Computed values

HfGeTa2O8 in Pmm2 was studied in rVV10, where its harmonic average of the effective mass of holes over crystal directions equals 1.758 m₀.
Within GGA-PBE, Pb2ZrSnO6 in R3m ((0001)-plane biaxial strain: -0.8%) is found to have a harmonic average of the effective mass of holes over crystal directions of 0.827 m₀.
Within GFN1-xTB (tight binding), ordered Ge0.2Si0.8C in Cm is found to have a harmonic average of the effective mass of holes over crystal directions of 0.699 m₀.
Within GGA-PBE, CaPbF4 in P4/mmm is found to have a harmonic average of the effective mass of holes over crystal directions of 2.463 m₀, an isotropic shear modulus μ (Hill approximation) of 28.43 GPa, a Young's modulus (Voigt–Reuss–Hill average) of 75.35 GPa, an elastic stiffness coefficient c11 of 104.2 GPa and an elastic stiffness coefficient c12 of 57.36 GPa.
wurtzite magnesium oxide ((11-20)-plane biaxial strain: +2%) was studied in LDA, where its harmonic average of the effective mass of holes over crystal directions equals 0.960 m₀.
ordered W0.5Mo0.5Se2 in P-3m1 was studied in GGA-PBEsol, where its harmonic average of the effective mass of holes over crystal directions equals 1.020 m₀.
ScAlO3 in Cm was studied in RPBE (remark: doubtful), where its harmonic average of the effective mass of holes over crystal directions equals 1.653 m₀.
Within rSCAN, KH2PO3S in Cm ((100)-plane biaxial strain: +1%) is found to have a harmonic average of the effective mass of holes over crystal directions of 7.078 m₀.
Within GGA-PBEsol, K5SnAs3 in P21/c ((001)-plane biaxial strain: +1%) (remark: doubtful) is found to have a harmonic average of the effective mass of holes over crystal directions of 0.395 m₀.
YSc2InN4 in R3m ((0001)-plane biaxial strain: -0.75%) was studied in r²SCAN (remark: doubtful), where its harmonic average of the effective mass of holes over crystal directions equals 0.430 m₀.
Within GGA-PBEsol, HfTi2SiO8 in Pmmm is found to have a harmonic average of the effective mass of holes over crystal directions of 2.313 m₀.
Within r2SCAN+D3(BJ), silver metavanadate (AgVO3) in Fd-3m (in the AgTaO3 lattice) is found to have a harmonic average of the effective mass of holes over crystal directions of 0.871 m₀.
Within RPBE, Al2TaNbS8 in C2 (+1.5% biaxial strain in the (001) plane) (remark: doubtful) is found to have a harmonic average of the effective mass of holes over crystal directions of 1.145 m₀.
Within GGA-PBE, MgZn2O3 in P63mc is found to have a harmonic average of the effective mass of holes over crystal directions of 0.670 m₀.
Hf2TiO6 in P-3m1 was studied in optB88-vdW, where its harmonic average of the effective mass of holes over crystal directions equals 0.726 m₀.
Within GGA-PBEsol, Ga4Al4As7Sb in Pm (uniaxial strain ε = -3% along [001]) is found to have a harmonic average of the effective mass of holes over crystal directions of 0.145 m₀, a strain energy of 8.079 meV atom⁻¹ and an applied uniaxial stress (σ > 0 for tension) of -3.598 GPa.
HfZrO4 in Pc (+0.5% uniaxial strain along [001]) was studied in GGA-PBE, where its harmonic average of the effective mass of holes over crystal directions equals 1.892 m₀, its strain energy equals 0.189 meV atom⁻¹ and its applied uniaxial stress (σ > 0 for tension) equals 1.342 GPa.
Within r2SCAN+rVV10, ordered W0.5Mo0.5S2 in Pmma (at p = 1 GPa) is found to have a harmonic average of the effective mass of holes over crystal directions of 0.676 m₀.
Within r²SCAN, In3GaTe2S2 in P3m1 is found to have a harmonic average of the effective mass of holes over crystal directions of 0.342 m₀.
NaCuO in I4/mmm (-4.5% biaxial strain in the (100) plane, other dimensions held) was studied in PBEsol+U (remark: doubtful), where its harmonic average of the effective mass of holes over crystal directions equals 4.059 m₀.
Within GGA-PBEsol, Ba2ZrTiO6 in P4/mmm (uniaxial strain ε = +1.5% along [110]) (remark: doubtful) is found to have a harmonic average of the effective mass of holes over crystal directions of 1.285 m₀.
Ga2Al2SiO8 in Cm (-0.75% biaxial strain in the (001) plane) was studied in mBJ, where its harmonic average of the effective mass of holes over crystal directions equals 4.325 m₀.
Within GGA-PBEsol, scandium tantalate (ScTaO4) in Pnc2 is found to have a harmonic average of the effective mass of holes over crystal directions of 2.510 m₀, an isotropic shear modulus μ (Hill approximation) of 74.50 GPa and a Young's modulus (Voigt–Reuss–Hill average) of 196.6 GPa.
Within r²SCAN, Cd2ZnSe3 in I-4m2 (+1% biaxial strain in the (001) plane) is found to have a harmonic average of the effective mass of holes over crystal directions of 0.254 m₀, a strain energy of 0.774 meV atom⁻¹ and an average in-plane normal stress (+ tensile, − compressive) of 0.527 GPa.